Relaxed structures from a DFT study of randomly placed Ag atoms on Ir sites in Ir (Fm-3m); 5.8 per 100 lattice sites

They can include metastable forms, forms that only their symmetry keeps from distorting, and reference structures, such as a clean host or a free molecule. Many lattices were held, and may come from another functional. Learned potentials proposed many of the starting structures, and made any amorphous part.

A periodic cell (12 Ag and 196 Ir atoms), relaxed in PBEsol with the lattice free:
208
Lattice="3.8485 -9.6101 9.6078 3.8475 -7.6933 -11.5341 13.4571 5.7629 0.0018" pbc="T T T"
Ir 17.297 -1.932 -11.531
Ir 9.68 -3.914 -9.673
Ir 5.766 -7.701 -9.627
Ir 7.682 -5.784 -9.633
Ir 11.552 -5.779 -9.613
Ir 13.467 -3.881 -9.578
Ir 17.296 -3.85 -9.607
Ir 15.411 -1.924 -9.581
Ir 5.779 -9.616 -7.681
Ir 9.596 -9.62 -7.714
Ir 3.844 -7.696 -7.68
Ir 7.672 -7.674 -7.716
Ir 11.56 -7.713 -7.719
Ir 5.749 -5.803 -7.695
Ir 9.635 -5.759 -7.718
Ir 13.46 -5.78 -7.683
Ir 17.301 -5.785 -7.69
Ir 11.557 -3.884 -7.695
Ag 7.686 -3.835 -7.692
Ir 15.391 -3.848 -7.694
Ir 13.438 -1.926 -7.699
Ir 15.385 -0.004 -7.673
Ir 5.773 -11.571 -5.805
Ir 7.695 -9.63 -5.787
Ir 5.775 -7.685 -5.804
Ag 9.606 -7.671 -5.763
Ir 13.455 -7.71 -5.78
Ir 17.318 -7.691 -5.777
Ir 3.874 -5.774 -5.787
Ir 11.566 -5.754 -5.759
Ir 15.382 -5.77 -5.758
Ir 13.463 -3.858 -5.772
Ir 17.285 -3.858 -5.796
Ir 15.372 -1.965 -5.786
Ir 13.442 -0.005 -5.785
Ir 9.606 -11.529 -5.743
Ir 11.523 -9.574 -5.739
Ir 7.656 -5.772 -5.747
Ir 9.642 -3.893 -5.711
Ir 5.742 -3.846 -5.744
Ir 7.654 -1.888 -5.701
Ir 11.571 -1.932 -5.744
Ir 7.715 -11.567 -3.851
Ir 15.385 -11.534 -3.852
Ir 17.316 -9.59 -3.88
Ir 7.687 -3.877 -3.883
Ir 5.733 -1.918 -3.861
Ir 9.64 -1.925 -3.888
Ir 7.679 0.02 -3.86
Ir 9.622 -13.475 -3.847
Ir 11.508 -11.539 -3.813
Ag 5.77 -9.629 -3.845
Ir 9.593 -9.635 -3.824
Ir 13.468 -9.595 -3.822
Ir 3.846 -7.69 -3.846
Ir 7.684 -7.675 -3.817
Ir 11.565 -7.694 -3.823
Ir 15.383 -7.7 -3.835
Ir 19.235 -7.684 -3.846
Ir 5.752 -5.782 -3.843
Ir 13.47 -5.774 -3.843
Ir 17.282 -5.803 -3.849
Ir 9.617 -5.741 -3.813
Ir 11.535 -3.85 -3.842
Ir 3.859 -3.821 -3.845
Ir 15.405 -3.843 -3.845
Ir 13.444 -1.953 -3.837
Ir 11.542 0.002 -3.843
Ag 15.372 0.005 -3.829
Ir 13.433 1.949 -3.839
Ir 13.51 -11.547 -1.954
Ir 11.533 -9.593 -1.955
Ir 17.338 -7.707 -1.95
Ir 15.39 -5.744 -1.954
Ir 9.605 -15.385 -1.925
Ir 7.69 -13.462 -1.928
Ir 11.54 -13.492 -1.939
Ir 15.378 -13.49 -1.939
Ir 5.779 -11.565 -1.901
Ag 17.33 -11.551 -1.924
Ir 9.583 -11.546 -1.949
Ir 7.72 -9.604 -1.896
Ir 15.378 -9.619 -1.942
Ir 19.255 -9.597 -1.927
Ir 5.77 -7.665 -1.897
Ir 9.613 -7.688 -1.932
Ir 13.431 -7.688 -1.947
Ir 3.898 -5.771 -1.921
Ir 7.69 -5.751 -1.916
Ir 11.543 -5.79 -1.922
Ir 5.747 -3.865 -1.92
Ir 9.643 -3.873 -1.918
Ir 13.447 -3.857 -1.923
Ir 17.286 -3.854 -1.896
Ir 1.933 -3.777 -1.921
Ir 15.377 -1.986 -1.928
Ir 3.863 -1.91 -1.917
Ag 7.697 -1.932 -1.926
Ir 11.525 -1.922 -1.927
Ir 5.743 0.032 -1.921
Ir 9.642 0.021 -1.919
Ir 13.398 -0.004 -1.92
Ir 11.539 1.927 -1.919
Ir 13.447 3.838 -1.922
Ir 7.69 -15.381 -0.002
Ir 9.561 -13.487 -0.03
Ir 7.712 -11.532 -0.004
Ag 11.542 -11.54 -0.006
Ir 15.369 -11.519 -0.002
Ir 5.771 -9.626 -0.008
Ir 9.592 -9.587 0.003
Ir 13.481 -9.576 -0.017
Ir 17.332 -9.618 0.02
Ir 3.875 -7.719 -0.01
Ir 7.685 -7.694 -0.008
Ir 11.554 -7.717 0.002
Ag 15.399 -7.668 -0.004
Ir 19.221 -7.694 0.001
Ir 5.761 -5.762 0.009
Ir 9.625 -5.761 -0.001
Ir 13.438 -5.754 -0.004
Ir 17.335 -5.746 -0.002
Ir 7.697 -3.869 0.046
Ir 3.86 -3.818 -0.005
Ir 11.543 -3.845 -0.001
Ir 15.376 -3.849 0.007
Ir 13.436 -1.95 -0.007
Ir 1.914 -1.933 0
Ir 5.745 -1.924 0.023
Ir 9.65 -1.937 0.021
Ir 3.847 0.005 -0.001
Ir 7.692 0.012 0.02
Ir 11.545 -0.004 0.007
Ag 15.377 -0.004 -0.013
Ir 5.769 1.911 -0.011
Ir 9.621 1.933 0.001
Ir 13.435 1.942 0.002
Ir 11.565 3.82 0.002
Ir 7.705 -13.458 1.918
Ir 5.774 -11.535 1.927
Ag 13.444 -11.541 1.94
Ir 7.688 -9.606 1.922
Ir 11.494 -9.566 1.948
Ir 15.404 -9.616 1.94
Ir 5.777 -7.696 1.925
Ir 9.611 -7.687 1.915
Ir 13.438 -7.708 1.945
Ir 3.865 -5.773 1.94
Ir 7.693 -5.797 1.887
Ir 11.544 -5.778 1.924
Ir 15.386 -5.738 1.949
Ir 13.468 -3.854 1.916
Ir 1.924 -3.819 1.949
Ir 5.738 -3.849 1.891
Ir 9.65 -3.849 1.908
Ir 17.31 -3.845 1.921
Ir 3.838 -1.923 1.923
Ir 7.69 -1.901 1.886
Ir 11.546 -1.927 1.927
Ir 15.38 -1.946 1.95
Ir 5.767 0.002 1.927
Ir 9.626 0.006 1.904
Ir 13.436 -0.004 1.944
Ir 11.538 1.928 1.926
Ir 9.561 -11.504 1.956
Ir 17.334 -7.689 1.953
Ir 5.776 -13.428 3.823
Ir 7.691 -11.533 3.841
Ir 3.849 -7.688 3.838
Ir 7.686 -7.67 3.838
Ir 11.541 -7.69 3.847
Ir 15.385 -7.691 3.826
Ir 5.744 -5.791 3.843
Ir 9.644 -5.828 3.813
Ir 13.464 -5.766 3.84
Ir 17.307 -5.774 3.835
Ir 3.865 -3.851 3.845
Ag 7.701 -3.85 3.839
Ir 11.56 -3.848 3.813
Ir 15.391 -3.843 3.849
Ir 9.641 -1.86 3.807
Ir 13.453 -1.929 3.841
Ir 11.539 0.008 3.843
Ir 15.383 -0.009 3.824
Ir 5.756 -9.611 3.852
Ir 9.602 -9.6 3.853
Ir 13.464 -9.576 3.883
Ag 9.596 -3.85 5.746
Ir 5.777 -11.538 5.76
Ir 7.687 -9.6 5.773
Ir 5.765 -7.698 5.761
Ir 9.615 -7.667 5.764
Ir 13.466 -7.684 5.767
Ir 3.841 -5.772 5.764
Ir 7.655 -5.828 5.788
Ir 11.561 -5.786 5.766
Ir 15.385 -5.759 5.757
Ir 13.444 -3.85 5.781
Ir 17.312 -3.845 5.772
Ir 11.558 -1.899 5.762
Ir 15.382 -1.932 5.759
Ir 5.761 -9.618 7.686
Ir 3.845 -7.691 7.685
Ir 7.678 -7.69 7.69
Ir 11.546 -7.714 7.686
Ir 9.615 -5.793 7.705
Ir 13.458 -5.797 7.657
Ir 15.408 -3.844 7.659

A periodic cell (12 Ag and 196 Ir atoms), relaxed in PBEsol with the lattice free:
208
Lattice="3.8431 -7.6917 -11.5358 -11.5368 3.8443 -7.6921 7.6888 11.5338 -3.842" pbc="T T T"
Ir 0 7.667 -23.043
Ir -1.886 3.832 -21.153
Ir -0.003 5.758 -21.142
Ir -1.889 1.861 -19.253
Ir -1.888 5.831 -19.257
Ir 0.009 7.671 -19.255
Ir -5.736 -1.957 -19.162
Ir -3.817 0.014 -19.206
Ir 0.024 3.848 -19.248
Ag -3.845 3.851 -19.209
Ir 1.919 5.771 -19.235
Ir -5.757 -3.85 -17.3
Ir -7.683 -1.919 -17.308
Ir -3.836 -1.926 -17.296
Ir -5.781 0.005 -17.324
Ir -1.915 0.015 -17.293
Ir -3.877 1.863 -17.273
Ir 0.025 1.896 -17.303
Ir 3.815 1.926 -17.336
Ag -1.928 3.846 -17.309
Ir 1.903 3.836 -17.303
Ir 5.729 3.908 -17.329
Ir -3.884 5.826 -17.268
Ir 0.019 5.807 -17.306
Ir 3.836 5.759 -17.297
Ir -1.952 7.648 -17.295
Ir 1.955 7.658 -17.301
Ag -0.008 9.597 -17.307
Ir -3.829 -3.846 -15.381
Ag -0.012 -3.846 -15.381
Ir -5.745 -1.935 -15.404
Ir -1.955 -1.899 -15.378
Ir 1.923 -1.894 -15.39
Ir -7.693 0.02 -15.405
Ir -3.846 -0.01 -15.376
Ir -0.018 -0.009 -15.389
Ir 3.81 -0.023 -15.368
Ir -5.767 1.907 -15.372
Ir 1.921 1.926 -15.38
Ag 5.766 1.93 -15.399
Ir -3.872 3.843 -15.359
Ir 0.024 3.844 -15.351
Ir 3.811 3.872 -15.379
Ir 7.727 3.891 -15.356
Ir 1.914 5.769 -15.378
Ir 5.771 5.76 -15.372
Ir -3.853 7.688 -15.372
Ir 3.843 7.683 -15.372
Ir -1.95 9.611 -15.352
Ir 1.951 9.604 -15.351
Ir -1.926 1.899 -15.346
Ir -1.92 5.788 -15.345
Ir 0.002 7.656 -15.347
Ir -3.873 -1.922 -13.459
Ir 3.808 -1.926 -13.474
Ir -5.743 0.015 -13.456
Ir -1.919 -0.008 -13.452
Ir 1.887 0.001 -13.484
Ir 5.759 -0.016 -13.488
Ir -3.845 1.922 -13.455
Ir 0.003 1.919 -13.459
Ir 3.824 1.94 -13.455
Ir 7.71 1.941 -13.47
Ir -5.783 3.843 -13.458
Ir -1.943 3.845 -13.475
Ir 1.918 3.843 -13.454
Ir 9.619 3.858 -13.457
Ir -3.847 5.764 -13.452
Ir 0.001 5.767 -13.452
Ir 3.839 5.764 -13.452
Ir 7.679 5.771 -13.454
Ir -5.736 7.674 -13.456
Ir -1.927 7.693 -13.455
Ir 1.923 7.689 -13.458
Ir 5.752 7.691 -13.452
Ir -3.863 9.599 -13.463
Ir 0.004 9.625 -13.472
Ir -1.955 11.506 -13.452
Ir 0.018 -5.813 -13.429
Ir -1.954 -3.849 -13.431
Ir 1.916 -3.819 -13.441
Ir -0.01 -1.901 -13.425
Ir -7.666 1.872 -13.432
Ir 5.76 3.866 -13.431
Ir -0.014 -3.842 -11.55
Ir -5.735 1.918 -11.558
Ir 1.901 -5.752 -11.502
Ir 3.805 -3.802 -11.47
Ir 5.772 -1.951 -11.53
Ir -1.932 -1.92 -11.543
Ir 1.89 -1.941 -11.533
Ir -7.685 -0.008 -11.537
Ir -3.838 -0.007 -11.531
Ir -0.001 0.003 -11.529
Ag 3.845 0.003 -11.514
Ir -9.635 1.906 -11.534
Ir -1.926 1.927 -11.535
Ir 1.893 1.951 -11.533
Ir 5.761 1.978 -11.549
Ir -3.842 3.845 -11.536
Ir -0.008 3.849 -11.543
Ir 3.834 3.841 -11.534
Ir 7.688 3.824 -11.534
Ir -7.661 3.861 -11.544
Ir -5.76 5.767 -11.529
Ir -1.91 5.755 -11.535
Ir 1.927 5.755 -11.529
Ir 5.767 5.766 -11.538
Ir 9.568 5.758 -11.548
Ir -3.843 7.692 -11.531
Ir -0.007 7.69 -11.538
Ir 3.839 7.684 -11.532
Ir 7.686 7.691 -11.538
Ir -5.724 9.615 -11.515
Ir -1.913 9.606 -11.548
Ir 1.919 9.602 -11.538
Ir -3.834 11.542 -11.527
Ir -0.005 11.501 -11.506
Ir -1.944 13.456 -11.509
Ir 1.909 -3.845 -9.596
Ir -3.844 -1.923 -9.606
Ir -0.011 -1.927 -9.615
Ir 3.842 -1.942 -9.581
Ir -5.737 -0.031 -9.615
Ir -1.926 0.001 -9.613
Ir 1.887 0.002 -9.569
Ir 5.785 0.002 -9.551
Ag -7.675 1.916 -9.6
Ir -3.86 1.928 -9.618
Ir -0.001 1.916 -9.626
Ir 3.844 1.951 -9.586
Ir -1.927 3.842 -9.611
Ir 1.906 3.848 -9.602
Ir -9.613 3.851 -9.62
Ir -5.736 3.868 -9.609
Ir 5.76 3.852 -9.61
Ir -7.671 5.723 -9.615
Ir -3.838 5.766 -9.621
Ir -0.006 5.767 -9.624
Ir 3.849 5.773 -9.597
Ir 7.705 5.766 -9.606
Ir -5.772 7.679 -9.619
Ir -1.93 7.674 -9.619
Ir 1.91 7.688 -9.62
Ir 5.76 7.677 -9.62
Ir -7.67 9.612 -9.634
Ir -3.83 9.597 -9.601
Ir -0.004 9.61 -9.617
Ir 3.838 9.61 -9.599
Ir -1.917 11.529 -9.618
Ir 1.918 11.529 -9.618
Ir 0.002 13.45 -9.628
Ir 3.838 7.692 -7.751
Ir 1.907 -1.955 -7.713
Ir -1.93 -1.926 -7.693
Ir -3.844 -0.014 -7.685
Ir -0.038 0 -7.721
Ir 3.874 -0.006 -7.736
Ir -5.732 1.912 -7.664
Ir -1.929 1.919 -7.698
Ir 5.756 1.919 -7.683
Ir 1.915 1.951 -7.715
Ir -3.849 3.839 -7.678
Ir -0.007 3.838 -7.699
Ir 3.838 3.822 -7.712
Ir -7.683 3.874 -7.67
Ir -5.775 5.776 -7.679
Ir -1.933 5.77 -7.698
Ir 1.888 5.769 -7.722
Ir 5.788 5.778 -7.713
Ir -3.839 7.683 -7.696
Ir -0.015 7.686 -7.708
Ir 7.69 7.691 -7.692
Ir -1.925 9.62 -7.702
Ir 1.885 9.599 -7.703
Ir 5.782 9.6 -7.711
Ir -0.005 11.538 -7.689
Ir 3.84 11.562 -7.715
Ir 1.892 13.433 -7.697
Ir 1.903 -3.812 -5.768
Ir -0.031 -1.956 -5.771
Ir -1.896 -0.005 -5.777
Ag 1.933 -0.015 -5.801
Ir -3.85 1.89 -5.796
Ir -0.032 1.945 -5.752
Ir 3.873 1.968 -5.758
Ir -5.791 3.842 -5.791
Ir 1.892 3.803 -5.751
Ir -1.907 3.853 -5.81
Ir -3.846 5.79 -5.8
Ir -0.002 5.775 -5.782
Ag 3.846 5.774 -5.776
Ir -1.917 7.691 -5.767
Ir 1.855 7.657 -5.796
Ir 5.827 7.695 -5.756
Ag 3.825 9.591 -5.761
Ir 7.696 9.629 -5.772
Ir 5.77 11.527 -5.771
Ir -1.935 1.897 -3.867
Ir 1.949 1.9 -3.888
Ir -0.054 3.881 -3.905
Ir -0.019 -0.017 -3.844
Ir 3.871 3.829 -3.838
Ir 1.901 5.799 -3.846
Ir 3.879 7.649 -3.774
Ir 5.79 9.607 -3.814
Ag 0.005 1.948 -1.914
Ag 1.91 3.826 -1.923

A periodic cell (12 Ag and 196 Ir atoms), relaxed in PBEsol with the lattice free:
208
Lattice="-0.0005 11.5367 -7.6904 0.0015 -7.6903 -11.5342 -15.3861 0.0014 0.001" pbc="T T T"
Ir -15.321 3.815 -19.199
Ir -3.91 3.816 -19.196
Ir -11.514 1.919 -17.333
Ir -7.698 1.929 -17.308
Ir -3.842 1.931 -17.304
Ir -0.023 1.922 -17.325
Ir -9.622 3.817 -17.274
Ir -5.778 3.82 -17.313
Ir -1.921 3.812 -17.275
Ir -13.45 3.877 -17.315
Ir -13.443 -1.908 -15.381
Ir -1.893 -1.892 -15.383
Ir -11.532 0.003 -15.381
Ir -3.847 -0.011 -15.38
Ir -0.021 -0.02 -15.375
Ir -7.66 0.064 -15.415
Ag -13.476 1.929 -15.384
Ir -9.63 1.901 -15.378
Ir -5.761 1.941 -15.385
Ir -1.903 1.912 -15.378
Ir -7.71 3.825 -15.37
Ir -3.816 3.81 -15.375
Ir -11.522 3.875 -15.368
Ir -0.037 3.875 -15.37
Ir -13.473 5.76 -15.373
Ir -9.602 5.773 -15.397
Ag -5.756 5.767 -15.367
Ir -1.932 5.782 -15.398
Ir -13.457 -3.837 -13.455
Ir -1.904 -3.834 -13.46
Ag -7.708 -1.918 -13.463
Ir 0.002 -1.923 -13.462
Ir -5.74 0.014 -13.46
Ir -1.92 -0.003 -13.457
Ir -11.529 1.912 -13.453
Ir -7.693 1.89 -13.48
Ir -3.838 1.917 -13.456
Ir -1.927 3.85 -13.45
Ir -9.617 3.853 -13.508
Ir -11.544 5.797 -13.489
Ir -7.718 5.803 -13.457
Ir 0.002 5.776 -13.466
Ir -9.646 7.678 -13.451
Ir -9.648 -3.888 -13.436
Ir -5.771 -3.852 -13.437
Ir -11.56 -1.93 -13.431
Ir -3.854 -1.902 -13.434
Ir -13.467 -0.025 -13.431
Ir -9.643 0.059 -13.43
Ir -0.023 1.919 -13.427
Ir -5.743 3.821 -13.436
Ir -13.477 3.872 -13.443
Ir -3.813 5.772 -13.434
Ir -5.737 1.866 -11.568
Ir -3.827 3.85 -11.559
Ir -5.735 5.828 -11.578
Ir -13.465 -5.769 -11.533
Ag -9.631 -5.794 -11.524
Ir -5.768 -5.767 -11.509
Ag -1.907 -5.788 -11.547
Ir -15.364 -3.816 -11.534
Ir -11.564 -3.82 -11.527
Ir -7.679 -3.849 -11.516
Ir -3.863 -3.828 -11.549
Ir -13.453 -1.909 -11.516
Ir -9.649 -1.943 -11.517
Ir -5.749 -1.913 -11.505
Ir -1.925 -1.933 -11.53
Ir -11.546 0.012 -11.54
Ir -7.69 0.027 -11.506
Ir -3.837 -0.011 -11.53
Ir -0.001 -0.013 -11.536
Ir -13.492 1.902 -11.546
Ir -9.619 1.875 -11.531
Ir -1.919 1.926 -11.531
Ag -7.699 3.847 -11.52
Ir -15.373 3.85 -11.535
Ag -11.529 3.854 -11.515
Ir -13.494 5.794 -11.534
Ir -9.619 5.824 -11.529
Ir -1.915 5.767 -11.532
Ir -11.546 7.679 -11.534
Ir -7.696 7.654 -11.512
Ir -3.837 7.693 -11.533
Ir 0 7.693 -11.537
Ir -15.366 -5.766 -9.588
Ir -11.569 -5.764 -9.582
Ir -7.69 -5.765 -9.61
Ir -3.836 -5.765 -9.617
Ir -13.48 -3.84 -9.621
Ir -9.616 -3.818 -9.6
Ir -5.757 -3.818 -9.63
Ir -1.917 -3.817 -9.591
Ir -11.543 -1.921 -9.602
Ir -7.691 -1.929 -9.602
Ir -3.839 -1.919 -9.604
Ir 0.002 -1.915 -9.612
Ir -13.471 0.012 -9.606
Ir -9.624 -0.005 -9.605
Ir -5.767 0.024 -9.615
Ir -1.911 0.003 -9.613
Ir -15.383 1.924 -9.61
Ir -11.544 1.894 -9.579
Ir -7.737 1.859 -9.592
Ir -3.81 1.891 -9.62
Ag -5.773 3.844 -9.624
Ir -1.938 3.848 -9.611
Ir -13.499 3.85 -9.578
Ir -11.536 5.804 -9.587
Ir -7.726 5.837 -9.581
Ir -3.821 5.794 -9.604
Ir -0.006 5.771 -9.611
Ir -13.469 7.683 -9.618
Ir -9.623 7.703 -9.605
Ir -5.768 7.683 -9.607
Ir -1.917 7.705 -9.61
Ir -15.371 9.585 -9.616
Ir -11.546 9.612 -9.615
Ir -7.699 9.617 -9.624
Ir -3.859 9.585 -9.606
Ir -9.61 3.845 -9.55
Ir -15.381 -3.84 -7.688
Ir -11.543 -3.844 -7.692
Ir -7.72 -3.843 -7.71
Ir -3.81 -3.822 -7.688
Ir -13.462 -1.925 -7.695
Ir -9.648 -1.923 -7.712
Ir -5.742 -1.939 -7.713
Ir -1.92 -1.917 -7.692
Ir -11.546 -0.005 -7.679
Ir -7.686 0.025 -7.7
Ir -3.844 0.005 -7.692
Ir -0.001 -0.007 -7.686
Ir -13.465 1.924 -7.69
Ir -9.62 1.914 -7.687
Ir -5.761 1.898 -7.668
Ir -1.919 1.919 -7.692
Ir -11.54 3.848 -7.703
Ir -7.72 3.843 -7.689
Ir -3.817 3.846 -7.658
Ir -0.003 3.846 -7.695
Ir -13.467 5.768 -7.69
Ir -9.621 5.772 -7.669
Ir -5.765 5.792 -7.664
Ir -1.925 5.763 -7.678
Ir -15.384 7.697 -7.689
Ir -11.546 7.698 -7.686
Ir -7.691 7.703 -7.685
Ir -3.846 7.698 -7.693
Ir -13.457 9.606 -7.681
Ir -9.616 9.639 -7.693
Ir -5.776 9.61 -7.694
Ir -1.926 9.602 -7.668
Ir -11.575 11.513 -7.697
Ir -7.659 11.516 -7.689
Ir -13.467 -3.835 -5.763
Ir -1.919 -3.838 -5.771
Ir -15.381 -1.918 -5.761
Ir -11.536 -1.917 -5.768
Ag -7.696 -1.918 -5.762
Ir -3.849 -1.918 -5.761
Ir -13.462 -0.004 -5.776
Ir -9.648 0.017 -5.767
Ir -5.743 0.014 -5.773
Ir -1.917 -0.004 -5.757
Ir -15.379 1.921 -5.765
Ir -11.546 1.925 -5.762
Ir -7.693 1.898 -5.765
Ir -3.844 1.892 -5.793
Ir -13.452 3.843 -5.779
Ir -9.619 3.816 -5.794
Ir -5.803 3.838 -5.827
Ir -1.89 3.836 -5.797
Ir -15.38 5.775 -5.767
Ir -11.567 5.777 -5.786
Ir -7.662 5.78 -5.782
Ir -3.845 5.801 -5.798
Ir -13.465 7.663 -5.793
Ir -9.618 7.715 -5.802
Ir -5.764 7.697 -5.771
Ir -1.921 7.686 -5.764
Ir -5.74 -3.834 -5.75
Ir -1.919 -1.96 -3.875
Ir -15.355 0.006 -3.872
Ir -3.862 0.021 -3.865
Ir -13.462 1.928 -3.856
Ir -5.788 1.897 -3.852
Ir -1.901 1.933 -3.856
Ir -11.559 3.83 -3.857
Ir -7.649 3.789 -3.882
Ag -3.85 3.863 -3.87
Ir -0.016 3.851 -3.856
Ir -5.785 5.796 -3.866
Ir -13.46 -1.921 -3.844
Ir -9.646 -1.916 -3.82
Ir -5.739 -1.923 -3.822
Ir -11.541 0.003 -3.842
Ir -7.703 0.022 -3.811
Ir -9.62 1.945 -3.831
Ag -9.598 5.764 -3.843
Ir -11.568 1.924 -1.952
Ir -15.325 1.958 -1.953
Ir -13.476 0.003 -1.927
Ir -9.622 -0.03 -1.944
Ir -5.757 -0.011 -1.931
Ag -1.92 0.003 -1.921
Ir -7.665 1.935 -1.94
Ir -3.898 1.936 -1.932
